DFT results

Formula; Space group; Case; Theory; Remark; Result
Ga6InN3As4; R3m, rhombohedral; -; SevenNet-l3i5 (machine-learned potential); -; E_form -0.10 eV/atom
InLaTeSe; Pm, monoclinic; -; PET-MAD-S 1.6 (machine-learned potential); -; "polycrystalline shear modulus in the Voigt-Reuss-Hill approximation 24.99 GPa; Hill Young's modulus EH 63.92 GPa; Poisson's ratio (Hill) 0.279; longitudinal sound velocity vl (polycrystalline) 3.553 km/s; aggregate shear-wave velocity VS 1.968 km/s; elastic-constant Debye temperature TD 211.0 K"
Zr6O3N; R-3, rhombohedral; -; DFT-PBEsol; -; E_form -2.10 eV/atom
Ni2TiZrSi2; P-4m2, tetragonal; lattice fixed to that of ZrTiPt2Si2; N12; doubtful; me* 0.70 m₀
Cr3Ni; Pm-3n; -; DFT-PBEsol; -; "electronic density of states near the Fermi level (within about 0.2 eV) 1.443 states/eV per atom; polycrystalline shear modulus in the Voigt-Reuss-Hill approximation 118.7 GPa; Hill Young's modulus EH 310.7 GPa; single-crystal elastic constant C11 507.5 GPa; single-crystal elastic constant C12 152.6 GPa; single-crystal elastic constant C44 90.20 GPa"
ZnHg2Mg2Te5; R3m, rhombohedral; -; PET-MAD-S 1.6 (machine-learned potential); -; E_form -0.44 eV/atom
NbTaPdTe6; Cm, monoclinic; -; PBEsol+DMFT; -; "long-time d-shell moment in the paramagnet (maximum over sites) 0.108 μ_B; largest instantaneous d-shell moment m_inst 1.737 μ_B; quasiparticle mass enhancement 1.036"
SrZrWO6; P312; -; TASK; -; me* 3.02 m₀